Calculations on a chromium-for-silicon substitution in 4H-CSi (4H polytype, charge 0, spin 1, on the quasi-cubic site of Si, about C3v symmetry, nucleus: C with 4 Si at 1.88 to 1.89 Å, 3.64 Å from the atom with the most spin, mean of 6 alike) with HSE06 hybrid DFT yield a principal ¹³C hyperfine value (smallest in size) of -0.13 MHz, a principal ¹³C hyperfine value (middle in size) of -0.23 MHz, a principal ¹³C hyperfine value (largest in size) of 1.22 MHz and a core-polarization part of the isotropic ¹³C hyperfine coupling of 0.02 MHz.